Q: What does r2SCAN give for CuAs2Te (space group C2/m) (remark: metallic, and in good metals electrons carry most of the heat)?
A: The Pugh's ductility index (B/G) is 1.88, the longitudinal sound velocity is 4.06 km/s, the transverse sound velocity is 2.26 km/s, the average sound speed v_avg is 2.52 km/s, the Debye temperature is 273 K and the minimum lattice thermal conductivity κ_min is 0.63 W/m-K.

Task: estimate the r2SCAN+U result for NiP2O7 (space group P21).
Answer: Pugh's ductility index (B/G) 1.61, longitudinal sound velocity 6.88 km/s, transverse sound velocity 4.01 km/s, average sound speed v_avg 4.45 km/s, Debye temperature 589 K and minimum lattice thermal conductivity κ_min 1.6 W/m-K

Task: estimate the r2SCAN result for Fe3Ba3N5 (space group P-1).
Answer: Pugh's ductility index (B/G) 2.23, longitudinal sound velocity 4.56 km/s, transverse sound velocity 2.42 km/s, average sound speed v_avg 2.70 km/s, Debye temperature 313 K and minimum lattice thermal conductivity κ_min 0.79 W/m-K

Task: estimate the r2SCAN+U result for rock-salt CeO (remark: metallic, and in good metals electrons carry most of the heat).
Answer: Pugh's ductility index (B/G) 1.87, longitudinal sound velocity 5.31 km/s, transverse sound velocity 2.97 km/s, average sound speed v_avg 3.30 km/s, Debye temperature 388 K and minimum lattice thermal conductivity κ_min 0.98 W/m-K